Calculated properties

compound & symmetry & system & theory & remark & result \\
\hline
(0 0 1) B1 LiCl surface & - & 10.2 Å film & HSE06@PBE & - & ionization potential 8.0 eV \\
CaCN2 & R-3m & neutral interstitial Cu (Cu_i), 32-atom cell, from the pure elements & DFT (PBEsol) & doubtful: the cell isn't fully relaxed & formation energy E_f 3.6 eV \\